{"formula": "Ag₂RhMg₆", "sg": "P3̄m1", "case": "neutral interstitial O, 36-atom simulation cell", "xc": "r²SCAN", "greatest distance moved by any host atom [Å]": 0.317}
{"formula": "Mg5Y3", "sg": "Cmmm", "case": "neutral Mg interstitial, 32-atom cell", "xc": "r²SCAN", "remark": "doubtful: the result may have an error that comes from the set-up or the analysis", "greatest distance moved by any host atom [Å]": 2.777}